* monoclinic ordered Hf0.25Zr0.25Ti0.5Se0.5Te1.5 [Pm], (1+1) SL: M11-L density of states within about 0.4 eV of the Fermi level 0.383 states/eV per atom
* 3R-NbSe2: rVV10 density of states within about 0.4 eV of the Fermi level 0.757 states/eV per atom, shear modulus (Hill average) 23.20 GPa, Young's modulus (Hill average) 59.59 GPa, elastic constant C11 134.3 GPa, elastic constant C12 45.88 GPa, elastic constant C13 13.93 GPa
* Fe2ZnSi [P4/mmm]: DFT (PBEsol) density of states within about 0.4 eV of the Fermi level 0.961 states/eV per atom, spin polarisation near the Fermi level -49.65 %, largest spin moment on one atom 0.711 μB
* tetragonal HfPd2Cu [P4/mmm]: DFT (PBEsol) density of states within about 0.4 eV of the Fermi level 0.844 states/eV per atom
* tetragonal ordered Mg0.5Cd0.5Y3Al2 [P4/mmm], (2+2) SL: r²SCAN+SOC density of states within about 0.4 eV of the Fermi level 0.514 states/eV per atom
* InB2 [P6/mmm]: LDA (VWN) density of states within about 0.4 eV of the Fermi level 0.269 states/eV per atom
* Y6ZnCdN2 [Pmma], 2 + 2 superlattice: DFT (r2SCAN) density of states within about 0.4 eV of the Fermi level 0.861 states/eV per atom
* hexagonal PdRu [P-6m2], (1+1) SL: hybrid DFT (HSE06) density of states within about 0.4 eV of the Fermi level 0.945 states/eV per atom
* orthorhombic WV2Re2Al [Imm2], (1+1) SL: hybrid DFT (HSE06) density of states within about 0.4 eV of the Fermi level 0.425 states/eV per atom
* trigonal VMoWSi3C6 [P3m1], (1+1) SL: DFT (PBEsol) density of states within about 0.4 eV of the Fermi level 0.435 states/eV per atom
* monoclinic Ti2CoSb [P2_1/m]: DFT (PBEsol) density of states within about 0.4 eV of the Fermi level 0.843 states/eV per atom
* tetragonal IrAl5 [P4/mmm]: DFT (LDA) density of states within about 0.4 eV of the Fermi level 0.342 states/eV per atom
* Cd2HfAlPd4 [P4/mmm], 1 + 1 superlattice: DFT (PBEsol) density of states within about 0.4 eV of the Fermi level 0.449 states/eV per atom
* V3Ru [Cmcm]: DFT (PBEsol) density of states within about 0.4 eV of the Fermi level 0.704 states/eV per atom
* TaTi [Pm-3m], 1 + 1 superlattice: MS-B86bl density of states within about 0.4 eV of the Fermi level 1.770 states/eV per atom
* rhombohedral Sc2NAs [R-3m]: hybrid DFT (HSE06) density of states within about 0.4 eV of the Fermi level 0.172 states/eV per atom
* Y2MnRh2 [Immm]: DFT (r2SCAN) density of states within about 0.4 eV of the Fermi level 0.605 states/eV per atom, spin polarisation near the Fermi level -14.92 %, largest spin moment on one atom 4.024 μB
* C15 NbCo2 [Fd-3m]: DFT (LDA) density of states within about 0.4 eV of the Fermi level 1.467 states/eV per atom
* A15 Ta3Ge: SCAN+rVV10 density of states within about 0.4 eV of the Fermi level 0.892 states/eV per atom
* Cu3FeS4 [P-43m]: hybrid DFT (HSE06) density of states within about 0.4 eV of the Fermi level 0.355 states/eV per atom, spin polarisation near the Fermi level 88.76 %, largest spin moment on one atom 3.409 μB
* HfTaS2Se2 [Cm]: vdW-DF3-opt1 density of states within about 0.4 eV of the Fermi level 0.382 states/eV per atom
* orthorhombic Ag5Pd5Sn2 [Pmma], (2+2) SL: DFT (r2SCAN) density of states within about 0.4 eV of the Fermi level 0.360 states/eV per atom
* hexagonal NbS [P-6m2]: TPSS density of states within about 0.4 eV of the Fermi level 0.608 states/eV per atom
* Nd2InAl [P4/mmm]: PBEsol+SOC density of states within about 0.4 eV of the Fermi level 3.161 states/eV per atom, largest spin moment on one atom 3.121 μB, largest orbital moment on one atom, in size 2.350 μB